First-principles data

r2SCAN+rVV10 predicts that the reaction [C8H10O2Si]H* + RuO4 → [C8H10O2Si]ORuO2(OH)* at a full inhibitor layer of trimethoxy(phenyl)silane (bound by SiPh(OMe)3 + H* → SiC8H11O2* + CH4O; 2.1 per nm²) on amorphous SiO2 with 4.1 OH per nm² (1.45 nm² cell) (remark: not checked against measurements; one patch of a glass that a learned potential made; the slab has a lower form) has an apparent activation energy relative to the separated reactants of 0.26 eV, an activation barrier from the adsorbed state of 0.79 eV and an energy of the adsorbed products relative to the separated reactants of -1.63 eV.
HSE06 on r2SCAN geometries predicts that an O atom (bonded to 2 In and 2 Zn; 3.46 Å from the defect) at interstitial H (charge -1; as a hydroxyl; nearest metals Zn at 2.0 Å, Zn at 2.2 Å, Zn at 2.6 Å, In at 2.6 Å and Zn at 2.7 Å) in indium zinc oxide (amorphous, 1 In per 3 Zn) (remark: such values missed their lab check; a learned potential made the glass; it may ionize in a larger cell; metals trap two of the electrons, and in HSE06 such forms are almost never as stable as charge +1) has a C_Q(¹⁷O) of 1.21 MHz.
optB86b-vdW gives a 3-layer stack of BN in Ab Bc Ca stacking (site order: bottom to top, uppercase = anion) (remark: not checked against measurements) an interplanar spacing across the van der Waals gap between layers 1 and 2 from the bottom of 3.259 Å and an interplanar spacing across the van der Waals gap between layers 2 and 3 from the bottom of 3.259 Å.
rev-vdW-DF2 gives the dissociation of adsorbed CH3CH2CH2CH2 into adsorbed CH3CH2CHCH2 and H on Mo(110) (remark: this method missed its lab check) an activation barrier relative to the adsorbed reactant of 0.25 eV.